DFT results

PdSe2 (Pa-3), Cr_Pd, 1 in 8 by r2SCAN+rVV10 -> D(E) averaged from about 0.4 eV below to about 0.4 eV above E_F 0.558 states/eV per atom, spin polarization near the Fermi level -2.05 %, total spin magnetic moment of the cell 2.494 μB, largest on-site spin moment 3.001 μB
Zr2FePd9 (P4/mmm) by r2SCAN -> D(E) averaged from about 0.4 eV below to about 0.4 eV above E_F 0.348 states/eV per atom, spin polarization near the Fermi level -24.60 %, largest on-site spin moment 3.699 μB
W5Ag (Cmmm), (0 1 0) face, 13.9 Å film by mBEEF (remark: doubtful: it includes the strain energy of another functional's geometry) -> surface energy per unit area 4.25 J/m²
Cs3AgF4 (Immm), (1 0 0) face, 10.1 Å film by PBEsol -> surface energy per unit area 0.30 J/m²
TiRh4Al5 (P4/mmm), (1 1 0) face, 6.3 Å film by HSE06 -> calculated electronic band gap 0.00 eV
MgCoGe (P4/nmm), (100) surface, 9.6 Å film by r2SCAN -> workfunction 4.32 eV
Ta4AlSi (I422) by r2SCAN -> D(E) averaged from about 0.4 eV below to about 0.4 eV above E_F 0.563 states/eV per atom
YNi3Al2 (Cmmm) by PBEsol -> cell volume per atom 14.5 A^3/atom
BaLa2FeS5 (I4/mcm), Al_Fe, 1 in 4 by HSEsol (remark: doubtful) -> calculated widest DOS gap near the Fermi level E_F 0.731 eV
Y2Co3Ge (R-3m), neutral Y vacancy, 24-atom cell by PBEsol -> spin polarization near the Fermi level -9.55 %, total spin magnetic moment of the cell 1.248 μB, largest on-site spin moment 0.398 μB
NaLiS2 (I-4m2) by optB88-vdW -> cell volume per atom 25.8 A^3/atom
Nb6PtGe (Pm-3), V_Ge[0], 32-atom cell, from the pure elements by HSE06 (remark: doubtful: it includes the strain energy of another functional's geometry) -> defect formation enthalpy ΔH_f 3.70 eV
Cs5AgBr4 (I4/mmm), (1 1 0) face, 14.5 Å film by PBEsol+D3 -> calculated electronic band gap 2.03 eV
GeTe2 (I-4), Al_Ge, 1 in 10 by HSE06 -> calculated gap between the highest occupied and lowest unoccupied levels 0.000 eV
SnSe, sheet by BLYP -> E_vac − E_CBM 2.96 eV
In4AlP4As (I-4m2), (1 0 0) face, 8.3 Å film by HSE03 (remark: doubtful: it includes the strain energy of another functional's geometry) -> surface energy per unit area 0.67 J/m²
PtAg2 (P2/m), (1 0 0) face, 13.9 Å film by HSE06 (remark: doubtful) -> workfunction 4.68 eV
Hf3ZrS4Se4 (P2/m), neutral Hf vacancy (site 2 of 3), 24-atom cell by r2SCAN+D3(BJ) -> mean outward NN displacement Δr around the defect -0.265 angstrom, maximum atomic displacement in the host lattice 1.901 angstrom
Ba5V5O14 (P-3m1) by OFR2 -> D(E) averaged from about 0.4 eV below to about 0.4 eV above E_F 0.299 states/eV per atom, spin polarization near the Fermi level 79.28 %, largest on-site spin moment 1.945 μB
Ti4SnTe8 (R-3m), C_i[0], 26-atom cell, from the pure elements by vdW-DF2 (remark: doubtful: it includes the strain energy of another functional's geometry) -> defect formation enthalpy ΔH_f 0.80 eV
Ti3TaIn2 (P4/mmm) by r2SCAN -> enthalpy of formation -0.20 eV per atom
SrScPd2Al (I-4m2), (1 0 0) face, 8.5 Å film by r2SCAN+D3(BJ)-ATM -> workfunction 3.31 eV
Ga6N4PAs (P3m1), Fe substituting for Ga (site 5 of 6), 1 in 18 by PBEsol -> energy of substitution 1.41 eV
Hf2TiCrN4 (I-4m2) by r2SCAN -> enthalpy of formation -1.60 eV per atom